r²SCAN predicts that a (11-20) film of ScB2 (about 8 Å thick, with Y for the outermost Sc) (remark: doubtful) has a N(E) within ~0.2 eV of E_F of 0.381 states/eV per atom.